First-principles data

Crystal & Space group & Functional & Elastic stiffness C11 [GPa] & Elastic stiffness C12 [GPa] & Elastic stiffness C44 [GPa] \\
\hline
cubic LaYCuGa & F-43m, cubic & r2SCAN & 96.8 & 46.2 & 27.6 \\